Simulation summary

Crystal	Symmetry	Theory	Remark	ΔEf [eV atom⁻¹]
Hf1 Li8 O6	R-3	r²SCAN	doubtful: it includes the strain energy of another functional's geometry	-2.48
Ga3InO6	R3	GGA-PBEsol	doubtful: it includes the strain energy of another functional's geometry	-1.83
Se3 Y4	R-3m	WC	-	-1.63
ordered In0.5Ga0.5P	P3m1	r²SCAN	-	-0.40
Pb2TeS	Imma	GGA-PBEsol	-	-0.26
anti-CdI2-type Ti2O	P-3m1	SevenNet-0 (machine-learned potential)	-	-1.85
C2 Si1 Ti1	P3m1	DFT-LDA	doubtful: it includes the strain energy of another functional's geometry	-0.11
ordered Hf0.5Ti0.5NbO4	Pm	DFT-LDA	doubtful: it includes the strain energy of another functional's geometry	-3.44
Bi1 In1 Pb1 Te4	I-4m2	AM05	doubtful: it includes the strain energy of another functional's geometry	-0.14
Cl12 Cs4 Ga1 Nb1	R-3m	SevenNet-0 (machine-learned potential)	-	-1.68
C6 Mn3 Tb4	R-3m	GGA-PBE	-	0.44
Co10Pt5Ni	Pm	r²SCAN+rVV10	doubtful: it includes the strain energy of another functional's geometry	-0.10